Simulation summary

According to r²SCAN, Zn at the Cu position (Zn_{Cu}) in hexagonal Pt₂AuCu [P6₃/mmc] (x_Zn = 12.5%) has a lattice constant a of 2.771 Å, a lattice constant c of 18.11 Å, a mean distance from the doped site to its 12 nearest neighbours of 2.695 Å and a change in volume per atom of 0.218 %.
According to r²SCAN, Mo at the Ru position (Mo_{Ru}) in tetragonal SrRuIrSi₂ [I-4m2] (1 out of 5) has a lattice constant a of 4.207 Å, a lattice constant c of 10.30 Å, a mean distance from the doped site to its 4 nearest neighbours of 2.437 Å and a change in volume per atom of 0.773 %.
At the r²SCAN level, RaIrPtO6 [P312] shows a lattice constant a of 5.301 Å, a lattice constant c of 5.917 Å, a density of 8.181 g/cm³, a mean distance to the nearest neighbour of 2.049 Å and a mean distance from O to its 2 nearest neighbours of 1.983 Å.
According to r²SCAN, Cu at the Si position (Cu_{Si}) in reidite (zirconium silicate) [I4₁/a] (1 out of 4) has a lattice constant a of 4.798 Å, a lattice constant c of 10.48 Å, a mean distance from the doped site to its 4 nearest neighbours of 1.850 Å and a change in volume per atom of 1.885 %.
According to r²SCAN, Zr substituting for Nb (site 2 of 3) in Nb5Cr [Cmmm] (5% Zr) has a lattice constant a of 4.736 Å, a lattice constant b of 13.38 Å, a lattice constant c of 3.243 Å, a mean distance from the doped site to its 14 nearest neighbours of 3.054 Å and a change in volume per atom of 1.023 %.
At the r²SCAN level, Hf2AuN [P63/mmc] shows a lattice constant a of 3.248 Å and a lattice constant c of 13.88 Å.
At the r²SCAN level, Zn substituting for Ag in AgAlTe2 [I-42d] (1 in 8) shows a lattice constant a of 6.397 Å, a lattice constant c of 12.03 Å, a mean distance from the doped site to its 4 nearest neighbours of 2.713 Å and a change in volume per atom of 0.132 %.
According to PBEsol, monoclinic InSn₃Bi [P2₁/m] has a lattice constant a of 7.800 Å, a lattice constant b of 4.025 Å, a lattice constant c of 8.735 Å, a density of 8.305 g/cm³, a mean distance to the nearest neighbour of 3.266 Å and a β of the conventional cell of 97.56 °.
According to PBEsol, hexagonal YPt₂Ni₃ [P6/mmm] has a lattice constant a of 5.015 Å and a lattice constant c of 4.133 Å.
At the rVV10 level, As at the S position (As_{S}) (site 6 of 7) in trigonal ordered WVS₃.₅Se₀.₅ [P3m1] (1 out of 21) shows a lattice constant a of 3.233 Å, a lattice constant c of 24.73 Å, a mean distance from the doped site to its 3 nearest neighbours of 2.496 Å and a change in volume per atom of 0.266 %.
According to PBEsol, Ag substituting for Rh in Ca2RhPdSn4 [Amm2] (1 in 4) has a lattice constant a of 7.410 Å, a lattice constant b of 4.400 Å, a lattice constant c of 11.02 Å, a mean distance from the doped site to its 9 nearest neighbours of 2.990 Å and a change in volume per atom of 1.317 %.
At the r²SCAN level, tetragonal Pt₅GaAs [P4/mmm] shows a lattice constant a of 3.951 Å and a lattice constant c of 7.059 Å.
According to r²SCAN, Co at the Ni position (Co_{Ni}) in monoclinic NiC₂O₄ (nickel oxalate) [P2₁/c] (1 out of 4) (remark: not the ground state) has a lattice constant a of 5.320 Å, a lattice constant b of 5.020 Å, a lattice constant c of 5.994 Å, a mean distance from the doped site to its 6 nearest neighbours of 2.121 Å and a change in volume per atom of 1.294 %.
According to r²SCAN, Zn substituting for Cr (site 1 of 2) in ScVCr2O6 [R3] (1 in 8) has a lattice constant a of 5.080 Å, a lattice constant c of 13.75 Å, a mean distance from the doped site to its 6 nearest neighbours of 2.105 Å and a change in volume per atom of 0.388 %.
At the r²SCAN level, Ag substituting for Al in RuAl2 [Fddd] (1 in 16) shows a lattice constant a of 4.704 Å, a lattice constant b of 8.003 Å, a lattice constant c of 8.872 Å, a mean distance from the doped site to its 10 nearest neighbours of 2.687 Å and a change in volume per atom of 1.249 %.
According to HSE06, Rb2ScInBr6 [R-3] has a lattice constant a of 8.301 Å and a lattice constant c of 19.09 Å.
According to r²SCAN, As substituting for Ge in Fe13Ge3 [Pm-3m] (1 in 6) has a lattice constant a of 5.770 Å, a mean distance from the doped site to its 8 nearest neighbours of 2.510 Å and a change in volume per atom of 0.061 %.
According to r²SCAN, Co at the Fe position (Co_{Fe}) in tetragonal YFeIrSi₂ [I-4m2] (1 out of 5) has a lattice constant a of 4.007 Å, a lattice constant c of 9.729 Å, a mean distance from the doped site to its 4 nearest neighbours of 2.353 Å and a change in volume per atom of -0.192 %.
At the r²SCAN level, Cd at the Zn position (Cd_{Zn}) (site 2 of 3) in alpha-zinc phosphide (1 out of 24) shows a lattice constant a of 8.074 Å, a lattice constant c of 11.37 Å, a mean distance from the doped site to its 4 nearest neighbours of 2.597 Å and a change in volume per atom of 1.386 %.
According to r²SCAN, Mg2CdZnO4 [I-42m] has a lattice constant a of 4.708 Å and a lattice constant c of 9.238 Å.
At the r2SCAN+rVV10 level, Nb at the Mo position (Nb_{Mo}) in trigonal ZrMoS₂Te₂ [P3m1] (1 out of 4) shows a lattice constant a of 3.576 Å, a lattice constant c of 13.10 Å, a mean distance from the doped site to its 6 nearest neighbours of 2.653 Å and a change in volume per atom of 0.821 %.
At the PBEsol level, tetragonal NpSn₃ [P4/mmm] shows a lattice constant a of 4.589 Å and a lattice constant c of 4.528 Å.
According to PBEsol, a freestanding sheet of Hf₂Ti₂VSe₁₀ has a lattice constant a of 3.534 Å, a lattice constant b of 30.49 Å and a height between the outermost atoms of 3.229 Å.
According to r²SCAN, hexagonal Sr₂CoCuP₂ [P-6m2] has a lattice constant a of 3.987 Å and a lattice constant c of 8.857 Å.
According to r²SCAN, Hf5ZrTi2N4 [P1] has a lattice constant a of 5.249 Å, a lattice constant b of 6.147 Å and a lattice constant c of 6.147 Å.
At the PBEsol level, a (101) film of Mg2HfZn3 (about 12 Å thick ({310} on the underlying cubic axes)) shows a lattice constant a of 3.140 Å, a lattice constant b of 10.84 Å, a mean distance to the nearest neighbour of 2.798 Å and a height between the outermost atoms of 11.42 Å.
At the r²SCAN level, Cd substituting for Cu in Cu2O3 [Fdd2] (1 in 12) shows a lattice constant a of 9.730 Å, a lattice constant b of 12.07 Å, a lattice constant c of 3.439 Å, a mean distance from the doped site to its 4 nearest neighbours of 2.156 Å and a change in volume per atom of 2.990 %.
At the r²SCAN level, Sb substituting for S in BaLa2S4 [I-42d] (1 in 16) shows a lattice constant a of 9.031 Å, a lattice constant c of 9.041 Å, a mean distance from the doped site to its 8 nearest neighbours of 3.239 Å and a change in volume per atom of 2.335 %.
At the r²SCAN level, triclinic Ga₂Al₃N₂P₃ [P1] shows a lattice constant a of 3.560 Å, a lattice constant b of 4.929 Å and a lattice constant c of 9.576 Å.
According to r²SCAN, tetragonal VCo₆Ge [P4/mmm] (remark: doubtful) has a lattice constant a of 3.543 Å and a lattice constant c of 7.258 Å.
According to r²SCAN, monoclinic In₆PSb₅ [C2] has a lattice constant a of 14.40 Å, a lattice constant b of 6.434 Å, a lattice constant c of 9.128 Å, a density of 5.498 g/cm³, a mean distance to the nearest neighbour of 2.724 Å and a β of the conventional cell of 108.4 °.
According to r²SCAN, In at the Sc position (In_{Sc}) (site 3 of 3) in monoclinic Sc₅S₆ [C2/m] (1 out of 15) has a lattice constant a of 6.407 Å, a lattice constant b of 11.06 Å, a lattice constant c of 6.448 Å, a mean distance from the doped site to its 6 nearest neighbours of 2.712 Å and a change in volume per atom of 2.936 %.